DFT results

According to EAM (force field), CoNi2Pd2 (I4/mmm) has an elastic constant C44 of 81.34 GPa, a Poisson's ratio (Hill average) of 0.354, a longitudinal speed of sound in a polycrystal of 4.770 km/s, a transverse speed of sound in a polycrystal of 2.269 km/s and an elastic Debye temperature of 325.9 K.

At the WC level, AgAlSiTe4 (I-4) (remark: doubtful: it includes the strain energy of another functional's geometry) shows an energy of formation of -0.2 eV per atom.

According to r2SCAN, Zr2Ir2Cu (C2/c) (on the lattice of Zr2Co2Cu) has a mean distance to the nearest neighbour of 2.558 Å and a mean distance from the Ir site to its 10 nearest neighbours of 2.656 Å.

According to r2SCAN, brookite TiO2 (Pbca) (+1.5% uniaxial strain along [100]) has a longest distance from O to its first shell of neighbours of 2.045 Å and a mean transverse strain of -0.504 %.

According to PBEsol, MnAgCuAl (F-43m) has an energy of formation of 0.0 eV per atom.

At the MS2 level, ScAl2CNO (R-3m) (remark: doubtful: it includes the strain energy of another functional's geometry) shows an energy of formation of -1.7 eV per atom.

According to SevenNet-l3i5 (machine-learned potential), LaZrC2 (R-3m) has an elastic constant C44 of 59.42 GPa, a Poisson's ratio (Hill average) of 0.314, a longitudinal speed of sound in a polycrystal of 6.186 km/s, a transverse speed of sound in a polycrystal of 3.223 km/s and an elastic Debye temperature of 424.0 K.

At the r2SCAN level, WCrSi4C6 (P3m1) (+1.6% biaxial strain in the (0001) plane) shows a net moment of 0.2 μB per atom.

According to MS-B86bl, BaHSeI (P63mc) (on the lattice of BaHSI) (remark: doubtful) has a hole mass (harmonic mean over directions) of 2.162 m_e.

At the HSE06 level, AgZnNbO4 (I-4) (-1.5% biaxial strain in the (001) plane) shows a volume of 17 Å³ per atom.

At the PBEsol level, Sr3TiSnO7 (I4mm) shows an energy of formation of -2.8 eV per atom.

At the mBEEF level, Hf2TaV3C4 (P-3m1) (on the lattice of Ti2TaV3C4) shows a calculated band gap of 0.0 eV.